First-principles data

B20 CoSi in P2₁3, #198 by MACE-MPA-0 (machine-learned potential) -> average volume per atom 11 Å3/atom